crystal  space group  theory  remark  computed bandgap energy [eV]
LiBC  P63/mmc  HSE06 hybrid DFT  -  1.58
Pt2Dy2O7  Fd-3m  PBE0  4f levels left out  3.92
Ca2Li2Ge5O13  P-1  DD-r2SCANH with spin-orbit coupling  -  7.27
HgAg2SI2  Cmc21  r2SCAN meta-GGA  -  1.71